Calculated properties

Within r²SCAN with semicore states, a Ga atom (bonded to 4 O at 1.83 to 1.88 Å) (the higher in coupling of 2 such) in InGaZnO4 in a low-density amorphous state at 4.75 g/cm³ (quenched structure 3, no defects) (remark: such values missed their lab check; a learned potential made the glass; the sign means little, as η is near 1) is found to have a ⁷¹Ga quadrupole coupling C_Q (eQV_zz/h) of -18.5 MHz.

A Ga atom (bonded to 5 O; 3.99 Å from the defect) at an O vacancy (charge 0; the missing O was bonded to 4 Ga; nearest metals Ga at 1.4 Å, Ga at 2.0 Å, Ga at 2.1 Å, Ga at 2.2 Å and Ga at 3.4 Å) in amorphous Ga2O3 was studied in HSE06 on r²SCAN geometries (remark: such values missed their lab check; a learned potential made the glass), where its ⁷¹Ga quadrupole coupling C_Q (eQV_zz/h) equals -24.1 MHz.